Ir2SiS3 (P21), temperature: 300
functional: Boltzmann equation in PET-MAD, on a structure that the potential relaxed and DFT didn't
relative coherence contribution to the lattice thermal conductivity at 300 K (BTE, machine-learned potential): 1.01 %
proportion of heat-carrying phonon scattering due to 4-phonon interactions at 300 K (Peierls-Boltzmann equation, machine-learning force field): 14.9 %
MFP below which phonons contribute 50% of κ_lat at 300 K (ML potential, BTE): 105.8 nm
κ_ph(300 K) along a from Boltzmann transport with a machine-learned force field: 9.98 W/(m K)
κ_lat along the b axis at 300 K from the phonon Boltzmann equation with a machine-learned potential: 10.88 W/(m K)
lattice thermal conductivity along [001] at 300 K obtained by solving the BTE with MLIP force constants: 9.39 W/(m K)

Tl₃Ni₄InO₁₄ (#166), temperature: 300
functional: Boltzmann equation in r2SCAN+U
Tr(κ_ph)/3 at 300 K from the phonon Boltzmann equation at the r2SCAN+U level: 4.67 W/(m K)
r2SCAN+U BTE mode-averaged phonon linewidth normalized by frequency at 300 K: 2.01 %
off-diagonal share of the phonon thermal conductivity at 300 K in an r2SCAN+U BTE calculation: 12.25 %

LiCuO2 (C2/m), temperature: 300
functional: Boltzmann equation in PET-MAD, on a structure that the potential relaxed and DFT didn't
relative coherence contribution to the lattice thermal conductivity at 300 K (BTE, machine-learned potential): 2.55 %
proportion of heat-carrying phonon scattering due to 4-phonon interactions at 300 K (Peierls-Boltzmann equation, machine-learning force field): 15.8 %
MFP below which phonons contribute 50% of κ_lat at 300 K (ML potential, BTE): 12.5 nm
κ_ph(300 K) along a from Boltzmann transport with a machine-learned force field: 4.32 W/(m K)
κ_lat along the b axis at 300 K from the phonon Boltzmann equation with a machine-learned potential: 29.68 W/(m K)
lattice thermal conductivity along [001] at 300 K obtained by solving the BTE with MLIP force constants: 4.94 W/(m K)

CuBe₂CoO₄ (#164), temperature: 300
functional: Boltzmann equation in the hybrid HSE06
HSE06-BTE ⟨κ_l⟩ at 300 K: 126.45 W/(m K)
HSE06-BTE phonon thermal conductivity at 300 K, minimised over all directions: 62.68 W/(m K)
ratio of largest to smallest principal lattice thermal conductivity at 300 K from the phonon Boltzmann equation at the HSE06 level: 2.53
HSE06 mean relative line width of the phonon modes at 300 K from the Peierls-Boltzmann equation: 0.31 %
relative weight of the Wigner coherence term in κ_lat at 300 K (BTE with the HSE06 hybrid functional): 0.15 %

Zn₂InPN₄ (#31)
functional: HSE
enthalpy of formation: -0.4 eV per atom

HgI₂Cl (#1)
functional: HSE06 with spin-orbit coupling where it matters, over all directions
conduction-band effective mass: 1.17 mₑ

BaC6 (P63/mmc)
functional: r²SCAN
enthalpy of formation: -0.1 eV per atom

BeSiO₃ (#72), temperature: 300
functional: HSE
lattice thermal conductivity along the c axis at 300 K (BTE, HSE06): 28.63 W/(m K)

ScAsS₃ (#11)
functional: r2SCAN+rVV10
volume: 21 Å³/atom

Sc₃Zr₂N₅ (#139)
functional: r2SCAN+rVV10
volume: 12 Å³/atom

chalcopyrite InGaSb₂
functional: r2SCAN+rVV10
incompressibility: 51 GPa

NaSr₃Ta₄O₁₂ (#204)
functional: r²SCAN
ρ_calc: 7.74 g/cm³
energy relative to competing phases: 35 meV/atom
cohesive energy of the solid: 6.71 eV per atom
Fermi-level density of states: 0.19 per eV per atom

Ag2NiGa2Te5 (Cm)
functional: HSE
volume: 30 Å³/atom

ZnGaAlGeAs4 (I-4)
functional: HSE
calculated VBM–CBM gap: 1.2 eV

Zr3TiN4 (I4/mmm), (001) surface
functional: r²SCAN
surface energy: 1.6 J m⁻²

NaAgCu₂O₄ (#12)
functional: r2SCAN+U
calculated VBM–CBM gap: 0.2 eV

V₂BS (#194)
functional: GGA-PBEsol
enthalpy of formation: -0.8 eV per atom

potassium magnesium phosphate (#173)
functional: GGA-PBEsol
volume: 15 Å³/atom

K3C4S (P3m1)
functional: r2SCAN+rVV10
ρ_calc: 1.69 g/cm³
energy relative to competing phases: 38 meV/atom
cohesive energy of the solid: 5.05 eV per atom
Fermi-level density of states: 0.16 per eV per atom

TlAlTe₂ (#140)
functional: r²SCAN
enthalpy of formation: -0.6 eV per atom

zinc bromide (#72), (010) face
functional: r2SCAN+rVV10
surface energy: 0.1 J m⁻²

ZnB2O4 (I-4), temperature: 300
functional: r²SCAN
lattice thermal conductivity κ_L in the c direction at 300 K from the phonon BTE with the r2SCAN functional: 29.09 W/(m K)

YTe₃Se (#129)
functional: r²SCAN
Drude plasma frequency for E ∥ a: 8.52 eV
plasma frequency along the b axis: 8.52 eV
plasma frequency ω_p along c: 0.48 eV
r2SCAN mean in-plane plasma frequency ω_p,∥: 8.52 eV

Cu₃AgP₈ (#1)
functional: r²SCAN
magnetic moment: 0.0 μ_B/atom